Calculated properties

According to r2SCAN+rVV10, hexafluorobutadiene adsorbed on bare hexagonal La2O3(0001) (coverage 0.83 per nm², intact) (remark: at best metastable, as a reacted form is lower in r2SCAN+rVV10) has a deformation energy of the surface of 2.12 eV, a deformation energy of the adsorbate of 4.72 eV, an interaction energy of the deformed adsorbate and surface of -8.82 eV and a nonlocal dispersion term of the adsorption energy of -0.45 eV.

According to r2SCAN+rVV10, CF$_4$ on the hydroxylated (111) surface of cubic bixbyite In$_2$O$_3$, 3.4 bridging OH nm⁻² (coverage 0.56 per nm², intact) has a deformation energy of the surface of 0.00 eV, a deformation energy of the adsorbate of 0.00 eV, an interaction energy of the deformed adsorbate and surface of -0.35 eV, a nonlocal dispersion term of the adsorption energy of -0.23 eV, a zero-point energy change on adsorption of 0.01 eV and a highest harmonic wavenumber of the adsorbate of 1249 cm-1.

At the r2SCAN+rVV10 level, O2 adsorbed on bare α-Al2O3(1-102) (coverage 0.82 per nm², intact) shows a deformation energy of the surface of 0.02 eV, a deformation energy of the adsorbate of 0.00 eV, an interaction energy of the deformed adsorbate and surface of -0.33 eV, a nonlocal dispersion term of the adsorption energy of -0.13 eV, a zero-point energy change on adsorption of 0.03 eV and a highest harmonic wavenumber of the adsorbate of 1605 cm-1.

At the r2SCAN+rVV10 level, SiH$_2$Cl$_2$/GaP(110), clean surface (coverage 0.80 per nm², intact) (remark: at best metastable, as a reacted form is lower in r2SCAN+rVV10) shows a deformation energy of the surface of 0.03 eV, a deformation energy of the adsorbate of 0.02 eV, an interaction energy of the deformed adsorbate and surface of -0.61 eV, a nonlocal dispersion term of the adsorption energy of -0.29 eV, a zero-point energy change on adsorption of 0.02 eV and a highest harmonic wavenumber of the adsorbate of 2307 cm-1.

According to r2SCAN+rVV10, Ta(NMe2)5 adsorbed on fluorinated β-Ga2O3(010), with 2.9 terminal F and 8.7 bridging F per nm² (coverage 0.73 per nm², intact) (remark: partly dissociated, with a bond stretched by over 18%; the surface is metastable, as it has a lower form; a bond of the surface opens) has a deformation energy of the surface of 2.95 eV, a deformation energy of the adsorbate of 3.16 eV, an interaction energy of the deformed adsorbate and surface of -9.08 eV and a nonlocal dispersion term of the adsorption energy of -1.08 eV.

At the r2SCAN+rVV10 level, Pt(MeCp)Me3 adsorbed on hydroxylated wurtzite ZnO(0001), with 5.6 bridging OH per nm² (coverage 0.92 per nm², intact) (remark: partly dissociated, with a bond stretched by over 18%; the slab has an unscreened polarization field; a bond of the surface opens) shows a deformation energy of the surface of 1.75 eV, a deformation energy of the adsorbate of 2.31 eV, an interaction energy of the deformed adsorbate and surface of -5.54 eV and a nonlocal dispersion term of the adsorption energy of -0.74 eV.